First-principles data

Within r2SCAN+rVV10//rev-vdW-DF2, the formation of Ru₂Si₃(s) + 6 SiHCl₃(g) + 10 CO(g) + 6 H₂(g) from 2 Ru(CO)₅(g) + 9 SiH₂Cl₂(g) (remark: this method missed its lab check, putting depositions too far uphill) is found to have an electronic reaction energy of 3.33 eV, a reaction free energy with each gas at 1 bar (200 °C) of -3.72 eV, a reaction free energy with each gas at 1 bar (300 °C) of -5.04 eV and a reaction free energy with each gas at 1 bar (400 °C) of -6.35 eV. SiGe:In (F-43m, [In] = 1.5×10²¹ cm⁻³, 6.25% of the Si sublattice) (ordered alloy, periodic array of neutral dopants, at the undoped r2SCAN lattice, no spin-orbit coupling) was studied in LAK on r2SCAN geometries (remark: not checked against measurements; the mass is rough, as the band is strongly mixed), where its band velocity relative to the undoped band's (corrected for the array's band folding, at the Fermi surface) equals 0.97. Within DFT (r2SCAN), an O atom (bonded to 1 In and 2 Ga; 2.60 Å from the defect) at interstitial H (charge -1; as H on metal; nearest metals Ga at 1.5 Å, Ga at 2.5 Å, In at 2.6 Å, In at 3.0 Å and In at 3.1 Å) in amorphous In-Ga-Zn oxide (In:Ga:Zn = 2:2:1) (remark: such values missed their lab check; a learned potential made the glass; usually not the lowest form at this charge; includes a lasting rearrangement of the glass) is found to have a quadrupole coupling C_Q of ¹⁷O of 4.69 MHz and a field-gradient asymmetry η of 0.34. Br* + Si₂H₆* → HBr* + SiH₃SiH₂* on Si-terminated TaSi₂(101̄2) was studied in harmonic transition-state theory on rev-vdW-DF2 (remark: this method missed its lab check on barriers; an adsorbate has partly split), where its log10 of the forward rate constant in s⁻¹ (200 °C, per site at unit coverages) equals -0.2, its log10 of the forward rate constant in s⁻¹ (300 °C, per site at unit coverages) equals 2.3 and its log10 of the forward rate constant in s⁻¹ (400 °C, per site at unit coverages) equals 4.0. Within DFT (r2SCAN), a V_O-Nb_Hf pair in baddeleyite-type hafnium oxide (on the O site with 3 Hf neighbours at a mean 2.08 Å, net spin 0 μB at charge +3 and 1 μB at charge +2) (remark: the pair isn't bound at some charges; the host also self-traps holes; such energies were too low in their lab check) is found to have a vertical emission energy if radiative (hole capture at charge +2) of 1.24 eV and a vertical photoionization energy (hole release from charge +3) of 3.34 eV. Within ωB97M-V/SMD//B3LYP-D4 with no outer waters and a literature proton hydration energy, the acid dissociation N₂H₅⁺ ⇌ N₂H₄ + H⁺ in water (ligand, in any protonation state: hydrazine) (remark: this method missed its lab check; the method's mean absolute error on like measurements is 3.0 log units) is found to have a pKa at 25 °C of 5.5 and a standard Gibbs energy of reaction at 25 °C of 31.4 kJ/mol. The reaction [C5H6N]* + Ru(tmm)(CO)3 → [C5H6N]Ru(tmm)(CO)2* + CO (Ru(tmm)(CO)3 = tricarbonyl(trimethylenemethane)ruthenium) at a full inhibitor layer of pyridine (bound by pyridine + H* → C5H6N*; 1.4 per nm²), less one molecule per cell, on amorphous TiO₂ surface with an OH density of 4.1 nm⁻² (1.46 nm² cell) was studied in r2SCAN+rVV10 (remark: an unconfirmed saddle; one patch of a glass that a learned potential made), where its reacting Ru-N distance at the transition state equals 3.36 Å and its reacting Ru-C distance at the transition state equals 3.35 Å. Within PBEsol on rescaled r2SCAN geometries, a freestanding 0.68 nm (110) film of tungsten disilicide (WSi₂) in I4/mmm (3 atomic layers, with 5.6 H atoms/nm² adsorbed in an ordered layer on the top face) (remark: not checked against measurements) is found to have an adsorption energy per H atom (against ½ H2, negative if bound, without zero-point energy) of -0.41 eV. the gas-phase reaction Al(N(CH3)2)(C2H5)2 → AlH(N(CH3)2)(C2H5) + C2H4 was studied in PBE0-D3(BJ), where its magnitude of the transition state's imaginary frequency equals 683 cm-1, its C-H distance in the transition state (breaking bond) equals 1.704 Å, its Al-C distance in the transition state (breaking bond) equals 2.143 Å and its Al-H distance in the transition state (forming bond) equals 1.674 Å. Within r2SCAN+rVV10, the etch step (*Si)2SiCl2 → the surface without it + SiCl2(g) (SiCl2 leaving; once the site has reacted with 1 HCl) on Si(100) 2×1 with both atoms of every dimer bearing one H (1.18 nm² cell) (remark: this method missed its lab check on barriers; a spin crossing wasn't calculated; its electronic state is in doubt; the saddle may be that of another motion) is found to have an activation barrier of 3.12 eV and a reverse barrier (from the adsorbed products) of 0.06 eV. Within RPBE on r2SCAN geometries, the Sn_Si defect in cobalt disilicide (CoSi₂) in Fm3̄m (remark: not checked against measurements) is found to have a solution energy (against bulk Sn and bulk Si) of 1.66 eV. Within harmonic transition-state theory on rev-vdW-DF2, the surface reaction SiI₃N(C(CH₃)(NCH(CH₃)₂))(CH(CH₃)₂)(ads) → SiI₂N(C(CH₃)(NCH(CH₃)₂))(CH(CH₃)₂)(ads) + I(ads) on δ-Ni₂Si(100) with Ni termination (lattice parameters b < a < c) (remark: this method missed its lab check on barriers; a lower, chelated state may have been missed; further bonds break past the saddle) is found to have a log10 of the forward rate constant in s⁻¹ (200 °C) of 11.9, a log10 of the forward rate constant in s⁻¹ (300 °C) of 12.0 and a log10 of the forward rate constant in s⁻¹ (400 °C) of 12.1. Within DFT (r2SCAN), an O atom (bonded to 1 In, 1 Ga and 1 Zn; 2.51 Å from the defect) at an O vacancy holding one H (charge -1; as H on metal; the missing O was bonded to 2 In, 1 Ga and 1 Zn; nearest metals Zn at 1.6 Å, Ga at 2.2 Å, In at 2.4 Å, Ga at 3.1 Å and In at 3.3 Å) in InGaZnO₄ with an amorphous structure (remark: such values missed their lab check; a learned potential made the glass; metals trap two of the electrons, and in HSE06 such forms are almost never as stable as charge +1) is found to have a quadrupole coupling C_Q of ¹⁷O of 2.75 MHz and a field-gradient asymmetry η of 0.41. Within RPBE, the fcc Cu(111) / 4 atomic planes of W2N (fcc metal with ordered N in half of its octahedral holes)(001) / fcc Cu(111) junction (listed from the bottom up, matched at 10:3:10 surface cells, strained by up to 1.4%, each crystal's close-packed rows turned from the last one's by 14° then 14°, the two leads twinned) (remark: the same calculation in r2SCAN missed its lab check; an idealized interface) is found to have a work of adhesion (between the W2N and the upper Cu) of 2.08 J/m². Within r2SCAN + a Boltzmann size-effect model, NbS in P-6m2 ((10-11) top surface, current along [-12-10], single crystal with fully diffuse surfaces) (remark: not checked against measurements; its bulk resistivity comes from a calculation that missed its lab check) is found to have a square-wire resistivity at 295 K (5 nm wide) of 43.4 μΩ cm, a square-wire resistivity at 295 K (10 nm wide) of 32.9 μΩ cm and a square-wire resistivity at 295 K (20 nm wide) of 27.8 μΩ cm. SiCl adlayer/MoSi₂(101̄1) (hexagonal phase, Si-terminated) (1.07 nm² cell) was studied in RPBE//rev-vdW-DF2 (remark: not checked against measurements), where its mean formation energy per adsorbate (0.9 per nm², against SiH4(g), HCl(g) and H2(g)) equals -1.22 eV, its mean formation energy per adsorbate (1.9 per nm², against SiH4(g), HCl(g) and H2(g)) equals -1.23 eV, its mean formation energy per adsorbate (2.8 per nm², against SiH4(g), HCl(g) and H2(g)) equals -1.24 eV, its mean formation energy per adsorbate (3.7 per nm², against SiH4(g), HCl(g) and H2(g)) equals -1.10 eV, its mean formation energy per adsorbate (4.7 per nm², against SiH4(g), HCl(g) and H2(g)) equals -1.03 eV and its mean formation energy per adsorbate (5.6 per nm², against SiH4(g), HCl(g) and H2(g)) equals -0.97 eV. the gas-phase reaction MoO2(OH)2 → MoO2(OH) + OH was studied in a collision-limit estimate on ωB97M-V//PBE0-D3(BJ) (remark: not checked against measurements), where its log10 of an upper bound on the high-pressure rate constant in s⁻¹ (200 °C) equals -30.2, its log10 of an upper bound on the high-pressure rate constant in s⁻¹ (300 °C) equals -21.7 and its log10 of an upper bound on the high-pressure rate constant in s⁻¹ (400 °C) equals -15.8. gaseous SeS (name: selenium monosulfide) was studied in B2GP-PLYP-D3(BJ)//ωB97X-D3(BJ) (remark: the singlet is spin-contaminated, so the true gap is probably about twice this), where its electronic energy of the singlet relative to the triplet equals 0.25 eV. Tricarbonyl(trimethylenemethane)ruthenium adsorbed on amorphous Si₃N₄ with surface densities of 4.3 NH₂ and 4.3 NH per nm² (1.16 nm² cell) was studied in transition-state theory on r2SCAN+rVV10 (remark: not checked against measurements; one patch of a glass that a learned potential made; the slab has a lower form), where its Arrhenius activation energy of molecular desorption (250 °C) equals 0.57 eV, its log10 of the prefactor of molecular desorption in s⁻¹ (250 °C) equals 17.0, its log10 of the rate constant of molecular desorption in s⁻¹ (150 °C) equals 10.3, its log10 of the rate constant of molecular desorption in s⁻¹ (250 °C) equals 11.6, its log10 of the rate constant of molecular desorption in s⁻¹ (350 °C) equals 12.4 and its log10 of the rate constant of molecular desorption in s⁻¹ (450 °C) equals 13.0. the isolated neutral V–Ir diatomic system (lowest electronic state found, relative to the separate atoms) was studied in scalar-relativistic LDA (remark: not checked against measurements), where its interaction energy (0.3 Å apart) equals 9832.3 eV, its interaction energy (0.35 Å apart) equals 6555.9 eV, its interaction energy (0.4 Å apart) equals 4466.8 eV, its interaction energy (0.45 Å apart) equals 3124.6 eV, its interaction energy (0.5 Å apart) equals 2246.1 eV and its interaction energy (0.6 Å apart) equals 1228.3 eV. Within rev-vdW-DF2, the reaction Ir(cod)* + O* → Ir* + cyclo[CH(O)CH2CH2CHCHCH2CH2CH]* on Ir(111) (cod: 1,5-cyclooctadiene) (remark: this method missed its lab check; only an estimate, as no saddle converged) is found to have an activation barrier from the separately adsorbed reactants of 3.08 eV. gaseous GaH3(AsH3) (name: (arsine)trihydridogallium) was studied in ωB97X-D3(BJ), where its Hirshfeld charge on the Ga atom equals 0.17 e, its Hirshfeld charge on each lone H on the central Ga equals -0.14 e and its Hirshfeld charge on the arsine ligand equals 0.26 e. Within RPBE, Ru on Ni's site in B2 NiAl in Pm-3m (remark: not checked against measurements) is found to have a relaxation volume of 3.4 Å³, a slope of the formation energy with tensile biaxial strain in the (001) plane of -22 meV/% and a slope of the formation energy with tensile strain under uniaxial stress along [100] of -7 meV/%. the elementary step CCO* + * → C2* + O* on Ni(111) was studied in optB88-vdW//rev-vdW-DF2 (remark: not checked against measurements), where its reaction energy (each species adsorbed separately) equals 0.60 eV. self-diffusion along a grain boundary in fcc Ag (Σ9 symmetric tilt, plane (221), axis [11̄0]) was studied in DFT (r2SCAN) (remark: this method missed its lab check), where its formation energy of the Ag vacancy equals 0.53 eV and its formation energy of the Ag self-interstitial equals 0.81 eV. Within rev-vdW-DF2, rhodium deposition via RhF₆(g) + 3 H₂(g) → Rh(s) + 6 HF(g) (remark: this method missed its lab check, putting depositions too far uphill) is found to have an electronic reaction energy of -7.29 eV, a reaction free energy with each gas at 1 bar (200 °C) of -8.49 eV, a reaction free energy with each gas at 1 bar (300 °C) of -8.82 eV and a reaction free energy with each gas at 1 bar (400 °C) of -9.14 eV. One HF molecule in sp²-hybridized amorphous BN (at one cell's lowest site, centred 2.67 Å from the nearest atom of the undisturbed glass, closest contact H to N 1.68 Å) was studied in r2SCAN on r2SCAN+rVV10 geometries (remark: not checked against measurements; the glass is a bond-switching model; for the intact gas, which may also react with the glass), where its solution energy (from the free gas, negative if bound) equals -0.44 eV. The reaction GeH2* → Ge* + H2(g) (elimination from an adsorbed fragment; the group's H leaves with one of its own H atoms) bridging neighbouring atoms of two dimers in one row (Ge and Ge) on Ge-monolayer-covered Si(001)-(2×1), H-terminated except at the reaction site (2.36 nm² cell) was studied in r2SCAN+rVV10, where its H-H distance at the transition state (a bond that the reaction forms) equals 1.26 Å, its Ge-H distance at the transition state (a bond that the reaction breaks, shorter of two) equals 1.62 Å, its Ge-H distance at the transition state (a bond that the reaction breaks, longer of two) equals 1.69 Å and its lower bound on the transition state's imaginary frequency equals 1160 cm-1. Within LC-ωPBE-D3(BJ)/SMD//B3LYP-D4, the aqueous cleavage of the Si-N bond of Si(NH2)2(OH)-NH2 (a cluster model of silicon nitride) by water (helped by H3PO4) (3 further explicit waters, etchant at 1 mol/L, associative path) (remark: this method missed its lab check; in ωB97M-V/SMD it lies below a neighboring minimum, so is no barrier from that side) is found to have a Gibbs energy of the second transition state relative to the separated reactants (2 H transfers, 25 °C) of -21.7 kJ/mol. Within hybrid DFT (HSE06), F on O's site next to a vacancy of Mg in MgO in Fm-3m (in its lowest form at each charge) (remark: the supercell may bias an open shell's anisotropy; not checked against measurements) is found to have a lowest principal value of the elastic dipole (positive if it expands the crystal) (charge +1, Fermi level at the valence band top) of 1.4 eV, a middle principal value of the elastic dipole (positive if it expands the crystal) (charge +1, Fermi level at the valence band top) of 3.4 eV and a highest principal value of the elastic dipole (positive if it expands the crystal) (charge +1, Fermi level at the valence band top) of 3.5 eV. Within DFT (r2SCAN), an extra Li atom in amorphous Ta36Si14N50 (relaxed from the largest voids, mean over sites) (remark: a learned potential made the glass) is found to have a Bader charge of Li (at rest) of 0.88 e, a Bader volume of Li (at rest) of 3.1 Å³, a magnetic moment of Li (at rest) of 0.0 μB and a distance from Li to its nearest atom (at rest) of 1.95 Å. Within DFT (r2SCAN), scandium-doped wurtzite AlN (16.7% of cation sites) with dopants only in alternate basal planes (stress-free, Al40Sc8N48 cell, single domain) is found to have an elastic constant C11 of 352 GPa, an elastic constant C12 of 139 GPa, an elastic constant C13 of 120 GPa, an elastic constant C33 of 300 GPa and an elastic constant C44 of 106 GPa.